First-principles data

Formula; Space group; Functional; Calculated Eg [eV]
MoB3; R-3m; r²SCAN; 0.00